Computed values

Q: What does RPBE give for the (001) surface of ThTcRuP2 (I-4m2)?
A: The adsorption energy of N by RPBE is -0.96 eV.

Task: estimate the RPBE result for the ReMn2Ir3(001) surface (P4/mmm, no. 123).
Answer: adsorption energy of N by RPBE -1.20 eV, adsorption energy of O by RPBE -1.02 eV and adsorption energy of N less that of O by RPBE -0.19 eV

Q: What does RPBE give for the (100) surface of A15 Nb3Ga (Pm-3n)?
A: The adsorption energy of N by RPBE is -2.21 eV.